Q: What does PBEsol give for H/I-terminated Si(111) (H:I = 2:1, ε = +0.5%) (remark: counted from the hydrogen-terminated face)?
A: The surface stress change Δτ is 0.0989 N/m.

Q: What does VASP (PBEsol with hybrid band edges) give for gallium-doped germanium grown at 600 °C with a dopant concentration of 10^20.45 cm⁻³?
A: The log10 of the p-type carrier density in 1/cm³ is 20.45 and the acceptor level EA is 0.00817 eV.

Q: What does r2SCAN give for EuHBr (europium hydride bromide) (space group P4/nmm, No. 129)?
A: The magnetization M is 2.3 Bohr magnetons per atom.

Task: estimate the VASP (PBEsol with hybrid band edges) result for CuInS₂ with Mg and Cl doping levels of 10^19 and 10^18.8 cm⁻³ (growth conditions: 400 °C, anion share 0.4, copper share 0.1).
Answer: acceptor level EA 0.0826 eV, log10 of the number of compensating elementary charges per cm³ 18.49 and μ − μ_sat 0.429 eV

Q: What does r2SCAN give for cubic perovskite BaMoO₃?
A: The heat of formation is -2.6 eV/atom.
Experiment gives BaMoO3 (Pm-3m) a formation enthalpy of -1234 kJ/mol, or -2.558 eV/atom.

Q: What does PBEsol give for Sr₂TiGeO₆ (space group Fm3̄m, No. 225)?
A: The V/N is 11 Å^3/atom.

Q: What does r2SCAN give for NaBiO3 (space group R3c)?
A: The E_compound − E_competing phases is 44 meV atom⁻¹.

Q: What does r2SCAN+rVV10 give for Hg3MoO6 (space group R-3)?
A: The heat of formation is -0.9 eV/atom.

Task: estimate the DFT code (LDA) result for Ge incorporated in Si(001) at ε = −2% under Te exposure with Δμ(Te) = −0.56 eV.
Answer: surface free energy γs 0.925 J m-2, clearing threshold in Δμ -1.00 eV, distance to the nearest phase boundary 0.44 eV and E_seg -0.0219 eV

Task: estimate the PBE result for a (111̄) slab of Sr₂Ir₂Al (space group C2/c, No. 15).
Answer: surface energy σ 0.7 J m-2

Q: What does HSE06+D3 give for SrPb2O2Cl2 (space group C2/m)?
A: The heat of formation is -1.8 eV/atom.

Q: What does r2SCAN+U give for the neutral oxygen vacancy in Sr₂MnFeO₆ (space group P3m1, No. 156)?
A: The change in net spin moment caused by a single vacancy is 0.00 Bohr magnetons.

Task: estimate the r2SCAN result for wurtzite-stannite Cu₂HgGeS₄ (space group Pmn2₁, No. 31).
Answer: magnetization M 0.0 Bohr magnetons per atom

Q: What does r2SCAN+rVV10 give for InZrF₇ (space group P2₁, No. 4)?
A: The conduction-band effective mass is 3.44 mₑ.

Task: estimate the r2SCAN result for ZnIr₂Se₄ (space group P3̄m1, No. 164).
Answer: mass density 8.19 g cm⁻³, E_compound − E_competing phases 188 meV atom⁻¹ and E_coh 4.01 eV/atom

Task: estimate the PBE result for L12 Pt₃Al.
Answer: V/N 15 Å^3/atom

Q: What does VASP (PBEsol with hybrid band edges) give for SnO containing 10^17 Na atoms/cm³, grown at 400 °C and anion richness 1 (0 = anion-poor, 1 = anion-rich) (remark: an upper limit)?
A: The log10 of the number of compensating elementary charges per cm³ is 12.

Q: What does r2SCAN+rVV10 give for a (011̄1) slab of SrAl₂Ge₂ (space group P3̄m1, No. 164)?
A: The work function is 3.4 eV.

Task: estimate the r2SCAN, with faces that PET-OMat relaxed and DFT didn't result for thiogallate-type cadmium thioaluminate.
Answer: formation energy ΔEf of a 5 nm nanocrystal, based on slabs optimized with a machine-learning force field alone -1.066 eV/atom

Task: estimate the VASP (PBE, half hole) result for the H–Si(μ-S)Si–OCH₃ surface dimer (strain ε = −2%).
Answer: O 1s BE shift -0.16 eV and left-atom Si 2p BE shift 0.52 eV

Q: What does r2SCAN+rVV10 give for PbGeS2 (space group P1)?
A: The magnetization M is 0.0 Bohr magnetons per atom.

Task: estimate the r2SCAN+rVV10 result for Ag2PbO2 (space group C2/c).
Answer: mass density 8.85 g cm⁻³, E_compound − E_competing phases 1 meV atom⁻¹ and E_coh 3.67 eV/atom

Task: estimate the r2SCAN result for LuNiSi₃ (space group Cmmm, No. 65).
Answer: heat of formation -0.7 eV/atom

Task: estimate the PBE result for a (110) slab of L12 LaPd₃.
Answer: surface energy σ 1.2 J m-2

Task: estimate the r2SCAN result for SrAgSF (space group Ibca, No. 73).
Answer: V/N 19 Å^3/atom

Task: estimate the r2SCAN result for Ba₂MgC₆O₆N₆ (space group R3̄, No. 148).
Answer: mass density 3.83 g cm⁻³, E_compound − E_competing phases 2 meV atom⁻¹ and E_coh 5.95 eV/atom

Task: estimate the DFT code (r2SCAN) result for AlP/Si (cation-first stacking, ε_Si = +1%) (remark: positive if it keeps its carrier in the second material).
Answer: valence-band discontinuity ΔEV 1.39 eV and ΔEc -0.109 eV

Q: What does DD-r2SCANH with spin-orbit coupling give for Rb₂B₂As₂O₇ (space group R3̄m, No. 166)?
A: The difference between the lowest direct and fundamental band gaps (E_dir − Eg) in DD-r2SCANH is 0.12 eV.

Q: What does r2SCAN give for Ir₆BeSn₅B (space group P6̄, No. 174)?
A: The V/N is 17 Å^3/atom.

Task: estimate the VASP (PBE) result for 6 µm of 2H-SiC, doped to 1e16 cm⁻³ (remark: an upper limit).
Answer: common logarithm of the tunnelling current at the onset of breakdown -20 A/cm²

Q: What does r2SCAN-D4 give for ZIF(Mg) with F at each of ligand sites 2, 4 and 5?
A: The mass density is 1.05 g cm⁻³.

Task: estimate the VASP (PBEsol with hybrid band edges) result for cubic GaN, doped with 10^16.5 cm⁻³ Mg and 10^19 cm⁻³ In, grown at 1400 °C with anion share 1 and 10^−1 bar of hydrogen, annealed at 900 °C (remark: hydrogen from H2 or its compound with the anion, whichever gives it the lower chemical potential).
Answer: acceptor level EA 0.127 eV